Computed values

Compound & System & Method & Remark & Result \\
\hline
CH$_{4}$ on hydroxylated monoclinic HfO$_{2}$(-111) with 2.3 terminal and 2.3 bridging OH per nm² & coverage 0.76 per nm², intact & rev-vdW-DF2//r2SCAN+rVV10 & not checked against measurements & adsorption energy (negative if bound) -0.21 eV \\
H$_{2}$S adsorbed at the bare (10-10) face of β-Si$_{3}$N$_{4}$ & coverage 0.76 per nm², intact & RPBE-D3//r2SCAN+rVV10 & not checked against measurements & adsorption energy (negative if bound) -1.06 eV \\
Pt(MeCp)Me3 adsorbed on AlN(0001), with NH2 on three in four of the top Al atoms and NH3 on the rest & coverage 1.00 per nm², intact & r2SCAN+rVV10 & not checked against measurements; the slab has an unscreened polarization field & adsorption energy (negative if bound) -0.62 eV \\
C6H6 adsorbed on Si-terminated Mo5Si3(110) & - & rev-vdW-DF2 & this method missed its lab check & adsorption energy (negative if bound) -0.53 eV; formation energy (against CH4(g) and H2(g)) 5.83 eV \\